DFT results

In2Ba2O5 in I-42m | SevenNet-l3i5 (machine-learned potential) | bulk modulus: 86 GPa
Al2Ga4BAs7 in R3m | PET-OMAD-S (machine-learned potential) | bulk modulus: 70 GPa
InSc2Zn in Pmmm | HSE12s | bulk modulus: 75 GPa
Ga2In3AgS4Se4 in P-4 | PET-OMat-S (machine-learned potential) | bulk modulus: 30 GPa